Ba$_2$RhCuGa$_6$ (R$\bar{3}$m) by r²SCAN -> plasma frequency 3.02 eV, v$_F$,rms 4.36 ×10⁵ m/s, ρλ 24.9 ×10⁻¹⁶ Ω m², lowest Drude plasma frequency 2.86 eV, largest principal plasma frequency 3.32 eV, best-axis ρλ 22.1 ×10⁻¹⁶ Ω m²
ScRuIn$_3$ (Pm$\bar{3}$m) by r²SCAN -> plasma frequency 2.96 eV, v$_F$,rms 5.01 ×10⁵ m/s, ρλ 30.3 ×10⁻¹⁶ Ω m²
Ni$_5$PdPt$_6$ (Cmmm) by r²SCAN -> plasma frequency 5.97 eV, v$_F$,rms 4.61 ×10⁵ m/s, ρλ 7.49 ×10⁻¹⁶ Ω m², lowest Drude plasma frequency 5.25 eV, largest principal plasma frequency 6.45 eV, best-axis ρλ 6.68 ×10⁻¹⁶ Ω m²
Sc4Ru3Al (P4/mmm) by r²SCAN -> plasma frequency 4.60 eV, v$_F$,rms 4.93 ×10⁵ m/s, ρλ 12.4 ×10⁻¹⁶ Ω m², lowest Drude plasma frequency 4.53 eV, largest principal plasma frequency 4.75 eV, best-axis ρλ 12.2 ×10⁻¹⁶ Ω m²
Fe$_2$RhPt$_5$ (Pbam) by r²SCAN -> plasma frequency 5.38 eV, v$_F$,rms 5.09 ×10⁵ m/s, ρλ 9.96 ×10⁻¹⁶ Ω m², lowest Drude plasma frequency 5.24 eV, largest principal plasma frequency 5.49 eV, best-axis ρλ 9.33 ×10⁻¹⁶ Ω m²
La4Sn5Si2 (P2/m) by r²SCAN -> plasma frequency 3.04 eV, v$_F$,rms 5.29 ×10⁵ m/s, ρλ 29.9 ×10⁻¹⁶ Ω m², lowest Drude plasma frequency 2.25 eV, largest principal plasma frequency 4.05 eV, best-axis ρλ 18.7 ×10⁻¹⁶ Ω m²
Nb$_2$V$_3$Ru (R$\bar{3}$m) by r²SCAN -> plasma frequency 3.87 eV, v$_F$,rms 3.42 ×10⁵ m/s, ρλ 12.1 ×10⁻¹⁶ Ω m², lowest Drude plasma frequency 3.65 eV, largest principal plasma frequency 4.28 eV, best-axis ρλ 10.2 ×10⁻¹⁶ Ω m²
CuNi5S8 (F-43m) by r²SCAN -> plasma frequency 2.31 eV, v$_F$,rms 2.57 ×10⁵ m/s, ρλ 27.1 ×10⁻¹⁶ Ω m², current spin polarization 87 %